DFT-PBEsol run on IrRuCl6, sheet finished: net spin moment = 0.12 μ_B/atom
PBE+D2 run on Co8SiN [P-42m] finished: net spin moment = 0.84 μ_B/atom